Simulation summary

r²SCAN run on BiPd2O4(001) surface (P-1), outermost layer half a layer of Pd, subsurface BiO finished: E_vac − EF = 4.42 eV
r²SCAN run on V3Mn2Ru(100) surface (P4/mmm), outermost layer 3 V, subsurface Mn2Ru finished: E_vac − EF = 3.46 eV
r²SCAN run on CaAuSi(001) surface (Imm2), outermost layer Ca, subsurface 2 Si finished: E_vac − EF = 2.67 eV
r²SCAN run on Heusler Pd2HfAl(111) surface (Fm-3m), outermost layer half a layer of Al, subsurface Pd finished: E_vac − EF = 4.67 eV
r²SCAN run on SrMg4Au(100) surface (Pmma), outermost layer half a layer of Mg, subsurface SrMgAu finished: E_vac − EF = 3.18 eV
r²SCAN run on La8Cu3O16(010) surface (P1), outermost layer 2 O, subsurface La finished: E_vac − EF = 4.41 eV
r²SCAN run on LaAuAl3(101) surface (I4mm), outermost layer Al, subsurface Al and Au finished: E_vac − EF = 4.43 eV
r²SCAN run on VFe2B4(011) surface (Immm), outermost layer V, subsurface Fe finished: E_vac − EF = 3.63 eV
r2SCAN+rVV10 run on In2Te (Cmcm), (021) surface, ending in Te over In finished: E_vac − EF = 4.47 eV
r²SCAN run on ZrFeP(100) surface (Pnma), outermost layer Fe, subsurface P finished: E_vac − EF = 4.13 eV
r²SCAN run on stannite copper cadmium tin sulfide(102) surface (I-42m), outermost layer 2 S, subsurface Cu2CdSn finished: E_vac − EF = 5.38 eV
r²SCAN run on SrAu2 (Imma), (001) surface, ending in Sr over 2 Au finished: E_vac − EF = 2.34 eV
r²SCAN run on DyZn2 (Imma), (011) surface, ending in DyZn over Zn finished: E_vac − EF = 3.39 eV
r²SCAN run on HfZr3Ga2 (Fmm2), (010) surface, ending in HfZr over Zr finished: E_vac − EF = 3.45 eV
r²SCAN run on BaP8(010) surface (P-1), outermost layer P, subsurface BaP2 finished: E_vac − EF = 4.30 eV
r²SCAN run on HoHg (Pm-3m), (100) surface, ending in half a plane of Hg over Ho finished: E_vac − EF = 4.13 eV
r²SCAN run on CaCdSn (P-62m), (11-21) surface, ending in 2 Sn over 2 Ca finished: E_vac − EF = 4.15 eV
r²SCAN run on La2NiRhGe4(001) surface (Amm2), outermost layer Ge, subsurface La finished: E_vac − EF = 4.46 eV
r²SCAN run on half-Heusler ScPdSb(111) surface, outermost layer Sb, subsurface Pd finished: E_vac − EF = 5.05 eV
r2SCAN+rVV10 run on Y5SbTe5 (C2/m), (101) surface, ending in Y5SbTe5 over Y5SbTe5 finished: E_vac − EF = 3.48 eV
r²SCAN run on CoBe5(110) surface (F-43m), outermost layer 2 Be, subsurface CoBe3 finished: E_vac − EF = 4.30 eV
r²SCAN run on Sc4Ru3Al(01-12) surface (R-3m), outermost layer RuAl, subsurface 2 Sc finished: E_vac − EF = 3.99 eV
r²SCAN run on Pt2ZnAl(001) surface (P4/mmm), outermost layer half a layer of Zn, subsurface Pt finished: E_vac − EF = 4.14 eV
r²SCAN run on ZrTi(100) surface (Amm2), outermost layer Zr3Ti2, subsurface Zr2Ti3 finished: E_vac − EF = 4.25 eV
r²SCAN run on HfNiGe (Pnma), (101) surface, ending in Ge over Hf finished: E_vac − EF = 3.90 eV
r²SCAN run on Ce5AgSn3(10-11) surface (P6_3/mcm), outermost layer Sn, subsurface Ce finished: E_vac − EF = 3.16 eV
r²SCAN run on Y4RhPt3 (Pmm2), (011) surface, ending in Pt over Y, Y, Pt and Rh finished: E_vac − EF = 3.32 eV
r²SCAN run on epsilon-FeSi (P213), (111) surface, ending in half a plane of Fe over 3 Si finished: E_vac − EF = 4.52 eV
r²SCAN run on PuPt(010) surface (Cmcm), outermost layer Pu, subsurface Pt finished: E_vac − EF = 2.66 eV
r²SCAN run on Sc6FeTe2(0001) surface (P-62m), outermost layer Sc3Te2, subsurface Sc3Fe finished: E_vac − EF = 3.19 eV
r²SCAN run on Yb2Sn(11-20) surface (P6_3/mmc), outermost layer Yb2Sn, subsurface Yb2Sn finished: E_vac − EF = 3.20 eV
r²SCAN run on Nb2V3Cr(0001) surface (R-3m), outermost layer Nb, subsurface Cr finished: E_vac − EF = 3.67 eV